{"formula": "Th5Si6", "sg": "Cmmm", "xc": "r²SCAN", "crystal density [g/cm^3]": 8.61, "energy above the lowest-energy combination of other phases [meV/atom]": 10, "cohesive energy [eV/atom]": 5.94, "N(E_F) [per eV per atom]": 0.56}
{"formula": "NdCdIn2", "sg": "P4/mmm", "xc": "r²SCAN", "crystal density [g/cm^3]": 7.99, "energy above the lowest-energy combination of other phases [meV/atom]": -16, "N(E_F) [per eV per atom]": 0.32}
{"formula": "Cd2Ge2Sb3N", "sg": "C2", "xc": "PBEsol", "crystal density [g/cm^3]": 6.16, "energy above the lowest-energy combination of other phases [meV/atom]": 180, "N(E_F) [per eV per atom]": 0.02}
{"formula": "Y2CuGe4O12", "sg": "P-1", "xc": "r²SCAN+U+rVV10", "crystal density [g/cm^3]": 4.85, "energy above the lowest-energy combination of other phases [meV/atom]": 49}
{"formula": "Pt5Al3", "sg": "Pbam", "xc": "r²SCAN", "crystal density [g/cm^3]": 15.09, "energy above the lowest-energy combination of other phases [meV/atom]": -3, "cohesive energy [eV/atom]": 5.86, "N(E_F) [per eV per atom]": 0.29, "experimental value": "density 15.342 g/cm³ (X-ray)"}
{"formula": "CoC4H2O4·3H2O", "sg": "P-1", "xc": "r²SCAN+U+rVV10", "crystal density [g/cm^3]": 2.07, "energy above the lowest-energy combination of other phases [meV/atom]": 110}
{"formula": "MgMnTe2", "sg": "I-42d", "xc": "r²SCAN", "crystal density [g/cm^3]": 4.25, "energy above the lowest-energy combination of other phases [meV/atom]": 14, "cohesive energy [eV/atom]": 3.19}
{"formula": "MoZn6", "sg": "Fm-3m", "xc": "r²SCAN", "crystal density [g/cm^3]": 7.33, "energy above the lowest-energy combination of other phases [meV/atom]": 4, "cohesive energy [eV/atom]": 2.11, "N(E_F) [per eV per atom]": 0.40}
{"formula": "BaCaBiF7", "sg": "P2_1/c", "xc": "r²SCAN+rVV10", "crystal density [g/cm^3]": 5.76, "energy above the lowest-energy combination of other phases [meV/atom]": 64, "cohesive energy [eV/atom]": 4.91}
{"formula": "Sc3VO6", "sg": "R-3", "xc": "r²SCAN+U", "crystal density [g/cm^3]": 4.07, "energy above the lowest-energy combination of other phases [meV/atom]": 3}
{"formula": "MnIrO4", "sg": "Cmmm", "xc": "r²SCAN", "crystal density [g/cm^3]": 8.56, "energy above the lowest-energy combination of other phases [meV/atom]": 35, "cohesive energy [eV/atom]": 5.06, "N(E_F) [per eV per atom]": 0.26}
{"formula": "Zr2Ni2Sn", "sg": "P4/mbm", "xc": "r²SCAN", "crystal density [g/cm^3]": 8.14, "energy above the lowest-energy combination of other phases [meV/atom]": 46, "cohesive energy [eV/atom]": 5.38, "N(E_F) [per eV per atom]": 0.46}